{"compound": "SrPt2Hg3", "space_group": "P6/mmm, No. 191", "method": "HSE", "formation energy [eV per atom]": -0.44}
{"compound": "NiAgIn4", "space_group": "P4/mmm, No. 123", "method": "GGA-PBEsol", "lowest optical phonon at the zone centre (negative if imaginary) [cm⁻¹]": 73.83, "resistivity from phonons at 300 K (in the basal plane) [μΩ cm]": 6.468, "resistivity from phonons at 300 K (along c) [μΩ cm]": 8.760, "electron-phonon coupling constant λ": 0.299, "electrons' mean free path at 300 K [nm]": 15.75}
{"compound": "Ca2AlTaO6", "space_group": "Fm-3m, No. 225", "method": "HSE", "volume [Å³ per atom]": 11.3}
{"compound": "Ga3AlPAs3", "space_group": "Pmm2, No. 25", "system": "[010] axis strained by +1.5%, remaining dimensions unchanged", "method": "PBEsol+D3", "energy relative to the unstrained cell [meV/atom]": 2.277, "uniaxial stress, positive in tension [GPa]": 2.046}
{"compound": "TaPtIn", "space_group": "F-43m", "method": "GGA-PBEsol", "elastic constant C44 [GPa]": 80.74, "Poisson's ratio (Hill average)": 0.322, "longitudinal speed of sound in a polycrystal [km/s]": 4.448, "transverse speed of sound in a polycrystal [km/s]": 2.278, "elastic Debye temperature [K]": 280.9}
{"compound": "ZnAl2O4 spinel", "space_group": "Fd-3m, No. 227", "system": "-0.75% uniaxial strain parallel to [111]", "method": "PET-OMat-S (machine-learned potential)", "energy relative to the unstrained cell [meV/atom]": 0.581, "uniaxial stress, positive in tension [GPa]": -2.516}
{"compound": "Ti2Ni", "space_group": "I4/mmm, No. 139", "method": "SCAN", "formation energy [eV per atom]": -0.33, "experimental value": "Ti2Ni (Fd-3m): formation enthalpy = -20 kcal/mol (298 K)"}
{"compound": "MnAuGa", "space_group": "P63/mmc, No. 194", "method": "HSE", "density of states within about 0.2 eV of the Fermi level [states/eV per atom]": 0.236, "spin polarisation near the Fermi level [%]": 0.83, "largest spin moment on one atom [μB]": 4.498}
{"compound": "InGaSb2", "space_group": "P3m1, No. 156", "method": "mBEEF", "volume [Å³ per atom]": 32.3}
{"compound": "Ti5Mo", "space_group": "P4/mmm, No. 123", "method": "PET-MAD-S 1.6 (machine-learned potential)", "lowest optical phonon at the zone centre (negative if imaginary) [cm⁻¹]": 80.70}
{"compound": "SnBeSe2", "space_group": "P63mc", "method": "BEEF-vdW", "lowest optical phonon at the zone centre (negative if imaginary) [cm⁻¹]": 17.41}
{"compound": "La2CuGa", "space_group": "Pmm2, No. 25", "method": "r²SCAN", "volume [Å³ per atom]": 24.6}